| formula | space group | system | theory | theoretical gap at face [eV] |
|---|---|---|---|---|
| triclinic C$_{10}$H$_{20}$CaN$_{2}$O$_{8}$S$_{2}$ | P$\bar{1}$, triclinic | (100) slab, O termination above H (out of OH), half a layer of H, S, C, H, O (out of OH), 2 H, O, C and H | r2SCAN+rVV10 | 4.70 |